## H2MnSeO5 (C2/c), Fe replacing Mn (Fe(Mn)), 1-in-4 replacement
r2SCAN results
remark: not the ground state
calculated maximum gap around the Fermi energy: 0.924 eV
calculated energy separation between the highest filled and lowest empty states: 0.924 eV

## Ba3Sr5Ti8O24 (P4/mmm), neutral Sr monovacancy (V(Sr)) (site 4 of 4), 40-atom supercell
r2SCAN results
calculated maximum gap around the Fermi energy: 2.325 eV
calculated energy separation between the highest filled and lowest empty states: 0.000 eV

## SnGeSi2O8 (P2)
HSE06 results
calculated maximum gap around the Fermi energy: 5.054 eV
calculated energy separation between the highest filled and lowest empty states: 5.054 eV

## Fr2VOF5 (I4mm), S substituting for O, 1 in 4
GAM results
calculated maximum gap around the Fermi energy: 1.593 eV
calculated energy separation between the highest filled and lowest empty states: 1.593 eV

## Rb2KTeH (P4/mmm), Bi replacing Te (Bi(Te)), 1-in-8 replacement
HISS results
calculated maximum gap around the Fermi energy: 1.513 eV
calculated energy separation between the highest filled and lowest empty states: 1.172 eV
net μ_spin per cell: 1 Bohr magnetons
largest local spin magnetic moment μ_spin: 0.688 Bohr magnetons

## Ge5Si7 (P2), Bi replacing Ge (Bi(Ge)) (site 1 of 3), 1-in-10 replacement
HSE06 results
calculated maximum gap around the Fermi energy: 0.534 eV
calculated energy separation between the highest filled and lowest empty states: 0.000 eV

## wurtzite CdS (P63mc), Hg substituting for Cd, 1 in 18
GW (G₀W₀@r2SCAN) results
calculated maximum gap around the Fermi energy: 1.860 eV
calculated energy separation between the highest filled and lowest empty states: 1.860 eV
lab value: undoped CdS (P63mc): band gap = 2.42 eV (bulk)

## Cd4SSe3 (Amm2)
PBEsol results
calculated maximum gap around the Fermi energy: 0.539 eV
calculated energy separation between the highest filled and lowest empty states: 0.539 eV